Simulation summary

Crystal & Symmetry & Case & Theory & Remark & Change in the relaxed work of separation per Os atom (its segregation energy from the crystal to the new surface, negative if it embrittles) [eV] & Relative change in the relaxed work of separation (from the pure crystal's) [%] \\
\hline
cubic Cu (copper) & Fm-3m, cubic & cleavage along a (111) plane doped with Os at Cu sites, Os areal density 4.52 nm⁻², i.e. 1 per 4 in-plane primitive cells, uncharged cell, interlayer spacing 2.06 Å at the cut & r²SCAN+rVV10 on r²SCAN geometries & the same calculation in r2SCAN missed its lab check & 0.54 & 10.5 \\